First-principles data

r²SCAN+U+rVV10 gives CrF₄ (space group #14) a site moments (Cr) of 1.60 μB. DFT (r2SCAN) predicts that IrRuHf₂ (space group #63) has an interband ε2 (3 eV) of 17 and an interband ε2 (5 eV) of 15. DFT (r2SCAN) gives La8S (space group P-62m) a nearest neighbours (La–S) of 3.02 Å and a nearest neighbours (La–La) of 3.57 Å. r²SCAN+rVV10 shifted to the HSE06 gap predicts that rock-salt SrPo has a direct absorption at 589 nm of 0.00 per μm and an efficiency of an ideal solar cell 0.5 μm thick by direct absorption of 11.6 %. DFT (r2SCAN) predicts that PtVTa₂N (space group #123) has a field gradient Vzz (Ta) of -28.7 ×10²¹ V/m², a field gradient's asymmetry (Ta) of 0.65, a quadrupole coupling size (Ta) of 2199 MHz, a highest NQR line (Ta) of 450 MHz, a field gradient Vzz (V) of -5.66 ×10²¹ V/m² and a field gradient's asymmetry (V) of 0.00. DFT (r2SCAN) gives Ag12Au3Ga (space group P4/mmm) an energy of formation of -0.04 eV per atom. r²SCAN+rVV10 predicts that PaTl₂KI₈ (space group #10) has a mean Bader charge (K) of 0.83 e, a mean Bader charge (Tl) of 0.59 e, a mean Bader charge (Pa) of 2.14 e and a mean Bader charge (I) of -0.52 e. DFT (r2SCAN) predicts that RhAl5 (space group Pmma) has a colour CIELAB (L*) of 87, a colour CIELAB (a*) of -2, a colour CIELAB (b*) of -1 and a colour CIELAB (C*) of 2. hybrid DFT (HSE06) gives KFe₃H₂As₄O₁₆ (space group #15) a sizes of the largest moments within atomic spheres (Fe) of 4.05 μB and a sizes of the largest moments within atomic spheres (O) of 0.13 μB. r²SCAN+U gives FeEu₂SbO₆ (space group #12) a states at Fermi level with spin-orbit coupling of 0.99 per eV per atom. DFT (r2SCAN) predicts that Sc3CoAs2 (space group Pnma) has an energy of formation of -1.09 eV per atom. DFT (r2SCAN) gives Ga₃AgPt₄Ba₂ (space group #115) a nearest neighbours (Pt–Ga) of 2.54 Å, a nearest neighbours (Pt–Ag) of 2.71 Å and a nearest neighbours (Ba–Pt) of 3.38 Å.